## InGaSb2 in P3m1, (11-20) surface, 8.9 Å film
DFT (PBE) results
electron affinity: 3.59 eV

## monoclinic Al3BP4 in Cm, (010) face, 5.6 Å film
PBE+D3(BJ) results
electron affinity: 4.66 eV

## α-quartz GeO2, (0001) face, 5.6 Å film
DFT-LDA results
electron affinity: 6.19 eV

## rhombohedral Al2O3 in R-3, (11-20) face, 7.2 Å film
HSE06@PBE results
electron affinity: 3.26 eV
measured: Al2O3 (phase not stated): electron affinity 1.92 eV

## tetragonal RbKCl2 in P4/mmm, (110) face, 9.8 Å film
DFT (PBE) results
electron affinity: 1.32 eV

## CsCl-type CsI in Pm-3m, (110) surface, 15.9 Å film
HSE06 hybrid DFT results
electron affinity: 1.19 eV
measured: CsI (Pm-3m): electron affinity 0.1 eV

## orthorhombic TiO2 in Pnma, (001) face, 9.0 Å film
rSCAN results
electron affinity: 4.00 eV
measured: TiO2 (rutile, P42/mnm): electron affinity 4 eV

## rhombohedral Sb2STe2 in R3m, free-standing 2D crystal, 1 layer
BLYP results
remark: doubtful
electron affinity: 3.68 eV

## Sn2SiGeSe4S4, sheet
PBEsol+D3(BJ) results
electron affinity: 5.56 eV

## cubic RbF in Fm-3m, (001) face, 10.9 Å film
DFT-LDA results
electron affinity: 0.92 eV

## hexagonal InGaSe2 in P6_3mc, free-standing 2D crystal, 1 layer
rSCAN results
remark: doubtful
electron affinity: 4.15 eV

## CoP2 in P21/c, (100) surface, 10.1 Å film
r²SCAN0 results
remark: doubtful: the step to a band edge, which was taken from another method's bands, may not hold here
electron affinity: 4.78 eV

## tetragonal NaBH4 in P4_2/nmc, (001) face, 14.5 Å film
PBEsol+D3(BJ) results
electron affinity: 0.87 eV

## rhombohedral Cd3ZnS2Se2 in R3m, (11-20) face, 4.1 Å film
DFT (PBEsol) results
electron affinity: 3.78 eV

## trigonal MgZnSSe in P3m1, (11-20) face, 8.1 Å film
DFT-LDA results
electron affinity: 3.85 eV

## Ba2Sn in Pnma, (010) surface, 5.5 Å film
WC results
electron affinity: 1.76 eV

## tetragonal SrCaTe2 in P4/mmm, (110) face, 19.4 Å film
DFT (PBEsol) results
electron affinity: 2.95 eV

## R8 Si in R-3, (10-10) face, 3.4 Å film, hydrogen-capped
PW91 results
electron affinity: 2.79 eV

## monoclinic GeSiN2O in Cc, (010) face, 5.6 Å film
HSE06@PBE results
electron affinity: 3.80 eV

## GeP in C2/m, sheet, 2 layers
PBE+D3(BJ) results
electron affinity: 4.21 eV

## hexagonal BAs in P6_3/mmc, free-standing 2D crystal, 4 layers
r2SCAN meta-GGA results
electron affinity: 5.00 eV

## monoclinic SnGeTe2 in Cm, (010) face, 6.4 Å film
HSE06@PBE results
electron affinity: 4.04 eV

## In3AlGa2Se6, free-standing 2D crystal
r2SCAN meta-GGA results
remark: doubtful
electron affinity: 4.30 eV

## LiMgN in Pnma, (001) surface, 10.0 Å film
DFT (PBE) results
electron affinity: 2.35 eV

## α-quartz SiO2, (0001) face, 5.5 Å film
LAK results
electron affinity: 4.57 eV
measured: SiO2 (phase not stated): electron affinity 0.9 eV

## InAlPAs in R3m, (11-20) surface, 8.1 Å film
HSE06@PBE results
electron affinity: 3.75 eV

## PbSnS2 in Pmc21, (110) surface, 5.9 Å film
DFT (PBE) results
electron affinity: 3.33 eV

## tetragonal Cs2SnBrCl5 in I4mm, (100) face, 14.8 Å film
DFT (PBEsol) results
electron affinity: 4.66 eV

## ZrGeTe4 in Cmc21, (110) surface, 7.7 Å film
DFT (PBE) results
electron affinity: 4.31 eV

## zinc-blende GaP in F-43m, (110) surface, 3.8 Å film
SCAN results
electron affinity: 3.74 eV
measured: electron affinity 3.45 eV (single crystal, (110) face, cleaved surface, approximate preliminary value, photoemission)

## monoclinic Si2GeN4 in P2_1/m, (010) face, 4.5 Å film
DFT (PBE) results
electron affinity: 5.31 eV

## ilmenite-type ZnSnO3, (0001) face, 14.3 Å film
WC results
electron affinity: 5.09 eV